## ordered W0.25Mo0.75S2 (P-6m2), uniaxial [11-20] strain of +1.5%
r2SCAN results
hole eff. mass (directional harmonic avg.): 0.663 mₑ

## chalcopyrite ZnGeP2
optB88-vdW results
hole eff. mass (directional harmonic avg.): 0.171 mₑ
experiment: hole mass 0.5 m_e (chalcopyrite)

## Al3P2As (Pmm2), under +3.6% shear between [001] and [100]
LDA results
hole eff. mass (directional harmonic avg.): 0.299 mₑ

## ScInGa2O6 (R3)
r2SCAN results
remark: doubtful
hole eff. mass (directional harmonic avg.): 1.946 mₑ

## ordered LiTa0.5Nb0.5O3 (R-3), uniaxial [1-100] strain of +1%
PBEsol results
remark: doubtful
hole eff. mass (directional harmonic avg.): 1.808 mₑ

## Sn2S3Se (Cm), at 1.5 GPa
r2SCAN+D3(BJ) results
hole eff. mass (directional harmonic avg.): 0.916 mₑ

## PTaBr8 (P2/m)
LDA results
remark: doubtful: the gap is so narrow that the bands may be inverted
hole eff. mass (directional harmonic avg.): 1.146 mₑ

## spinel CdAl2O4, uniaxial [001] strain of -1.6%
PBEsol results
remark: doubtful
hole eff. mass (directional harmonic avg.): 0.726 mₑ

## LaLuTa2O8 (C2), -3.6% biaxial strain in the (100) plane, other dimensions held
r2SCAN+rVV10 results
hole eff. mass (directional harmonic avg.): 2.340 mₑ

## ordered AgTa0.5Nb0.5O3 (R3), ε_biax = +4.5% in the (0001) plane
PBEsol results
remark: doubtful
hole eff. mass (directional harmonic avg.): 2.397 mₑ

## CaGeMoO6 (P312), constrained to the SrGeMoO6 lattice
r2SCAN results
remark: doubtful
hole eff. mass (directional harmonic avg.): 2.927 mₑ

## Ge2SiN4 (Pm), +2.4% shear strain between [001] and [010]
PBE results
remark: doubtful
hole eff. mass (directional harmonic avg.): 1.533 mₑ

## cubic CsGeI3 (Pm-3m)
PBEsol results
hole eff. mass (directional harmonic avg.): 0.034 mₑ

## HfGeSi2O8 (Imm2), (001) plane strained biaxially by +2%, remaining dimensions unchanged
AM05 results
hole eff. mass (directional harmonic avg.): 1.681 mₑ

## Sr2MgWO6 (Fm-3m), at 2 GPa
r2SCAN results
remark: doubtful
hole eff. mass (directional harmonic avg.): 1.348 mₑ

## ordered Sn0.5Si0.5O2 (C2)
rSCAN results
remark: doubtful
hole eff. mass (directional harmonic avg.): 6.914 mₑ